Simulation summary

## H-terminated Si(100)-(2×1) (one H per dimer atom), N atom (in NO; bonded to O, and to 2 Si of the surface) of reacted NO (inserted into a surface Si-Si bond), coverage = 0.85/nm2
HSE06 ΔSCF on r2SCAN+rVV10 geometries results
remark: not checked against measurements; other products may be lower; less sure, as electrons probably drifted into a level that the hole pulls down
core-level N 1s binding-energy shift (relative to N bonded to 3 H in gaseous NH3): -1.53 eV

## amorphous In2O3, O atom (bonded to 4 In; 3.26 Å from the defect) at interstitial H (charge -1; as a hydroxyl; nearest metals In at 2.5 Å, In at 2.7 Å, In at 2.9 Å, In at 2.9 Å and In at 3.1 Å)
LAK on r2SCAN geometries results
remark: such values missed their lab check; a learned potential made the glass; the structure isn't a minimum in HSE06; it may ionize in a larger cell; metals trap two of the electrons, and in HSE06 such forms are almost never as stable as charge +1
quadrupole coupling C_Q of ¹⁷O: -3.05 MHz